When MgCdZn3S5 [R3m, rhombohedral] is calculated with r2SCAN, the softest optical mode frequency at q = 0 (negative if unstable) is 36.06 cm⁻¹, the ε∞ (isotropic average) is 5.079 and the zero-frequency electronic refractive index (directional average) is 2.254. We ran r2SCAN on monoclinic Ag2CO3 (+0.75% shear strain between [001] and [010]) and found that its softest optical mode frequency at q = 0 (negative if unstable) is 16.55 cm⁻¹. When LiHfIrGe [F-43m, cubic] is calculated with LDA, the softest optical mode frequency at q = 0 (negative if unstable) is 170.0 cm⁻¹, the ε∞ (isotropic average) is 16.54, the zero-frequency electronic refractive index (directional average) is 4.067 and the extraordinary minus ordinary refractive index is 0.000. When ScSBr [C2/m] is calculated with BEEF-vdW, the softest optical mode frequency at q = 0 (negative if unstable) is 33.22 cm⁻¹. We ran r2SCAN on TaNiIr2 [I-4m2, tetragonal] and found that its softest optical mode frequency at q = 0 (negative if unstable) is 99.89 cm⁻¹. We ran r2SCAN on Rb3InH6 [Fm-3m, cubic] and found that its softest optical mode frequency at q = 0 (negative if unstable) is -252.4 cm⁻¹, its ε∞ (isotropic average) is 3.119, its zero-frequency electronic refractive index (directional average) is 1.766 and its extraordinary minus ordinary refractive index is 0.000. We ran HISS on Rb3WO3F3 [R3, rhombohedral] and found that its softest optical mode frequency at q = 0 (negative if unstable) is 57.19 cm⁻¹. We ran PBEsol on ordered Ga0.2Al0.8N [Immm, orthorhombic] and found that its softest optical mode frequency at q = 0 (negative if unstable) is 166.3 cm⁻¹, its ε∞ (isotropic average) is 5.613, its direction-averaged lattice contribution to the thermal conductivity at 300 K is 27.96 W/m·K, its average κL at 300 K (isotopically pure) is 28.11 W/m·K and its zero-frequency electronic refractive index (directional average) is 2.369.